Computed values

formula & space group & system & method & result \\
\hline
NbAu2 & I4/mmm & neutral Au-on-Nb antisite, 27-atom cell & PBEsol+SOC & density of states within about 0.4 eV of the Fermi level 0.663 states/eV per atom \\
Ti$_{2}$MoN$_{3}$ & P4/mmm & - & r2SCAN+rVV10 & density of states within about 0.4 eV of the Fermi level 0.689 states/eV per atom \\
TaW$_{5}$Mo$_{2}$ & Pbam & neutral tungsten-on-molybdenum antisite defect, 32-atom supercell, elemental reference states & DFT-PBEsol & formation energy 0.1 eV \\
Zr$_{2}$MnZn & P4/mmm & neutral zinc vacancy, cell size N$_{atoms}$ = 32 & BLYP & density of states within about 0.4 eV of the Fermi level 0.947 states/eV per atom \\
KNCO(11-20) surface & R3m & 8.3 Å thin film & DFT-HSE06 & electron affinity 1.1 eV \\
Ba$_{3}$Au$_{3}$Ag$_{2}$(110) surface & Cmcm & 8.8 Å thin film & MACE-MPA-0 (machine-learned potential) & surface energy 0.4 J/m2 \\
ordered SnSi$_{1.5}$Ge$_{1.5}$C & I-4m2 & - & DFT-PBEsol & density of states within about 0.2 eV of the Fermi level 0.155 states/eV per atom; shear modulus (Hill average) 38.58 GPa; Young's modulus (Hill average) 102.1 GPa; elastic constant C11 129.5 GPa; elastic constant C12 86.86 GPa; elastic constant C13 76.64 GPa \\
LaNiGa & P63/mmc & (11-20) surface, 8.5 Å film & DFT (LDA) & density of states within about 0.2 eV of the Fermi level 0.878 states/eV per atom \\